{"formula": "the gas-phase ion-pair formation e⁻ + TiHF3 → TiF3⁺ + H⁻ + e⁻", "xc": "r2SCAN-D4//ωB97X-D3(BJ)", "remark": "not checked against measurements", "thermochemical threshold energy at 0 K [eV]": 10.89}
{"formula": "Cl atom elimination from V(SiH₃)Cl₃ upon gas-phase electron capture to leave the V(SiH₃)Cl₂⁻ anion", "xc": "r2SCAN-D4//ωB97X-D3(BJ)", "remark": "not checked against measurements", "thermochemical threshold energy at 0 K [eV]": 1.18}
{"formula": "gas-phase dissociative ionization e⁻ + GeHMeCl2 → GeHCl2 + CH3⁺ + 2 e⁻", "xc": "ωB97M-V//ωB97X-D3(BJ)", "remark": "not checked against measurements", "thermochemical threshold energy at 0 K [eV]": 13.10}
{"formula": "CoO + O⁻ channel of DEA to gaseous CoO₂", "xc": "r2SCAN-D4//ωB97X-D3(BJ)", "remark": "not checked against measurements; a ground state's spin is unsure", "thermochemical threshold energy at 0 K [eV]": 2.38}